Calculated properties

PBE run on CNNbZr (P3m1, no. 156) finished: resistivity times mean free path, ρλ (in the basal plane) = 31.17 10⁻¹⁶ Ω m², resistivity times mean free path, ρλ (along c) = 15.17 10⁻¹⁶ Ω m²
WC run on magnesium zinc selenide MgZn2Se3 (Imm2, no. 44), +3% uniaxial strain along [001] finished: volume = 24.4 Å³/atom